{"formula": "single oxygen vacancy with 2 extra F near the amorphous SiO2/amorphous InGaZnO4 heterointerface (model 2)", "case": "a-SiO2 side of interface 1, d = 1.7 Å", "xc": "r2SCAN", "remark": "one site in one model; includes a wider rearrangement of the stack; not checked against measurements", "total binding energy with respect to 2 isolated F atoms (positive = stable), Fermi level at the a-InGaZnO4 valence band edge [eV]": 9.23, "passivation energy gain relative to 2 free F atoms (positive = bound), for a midgap Fermi level in a-InGaZnO4 [eV]": 10.74}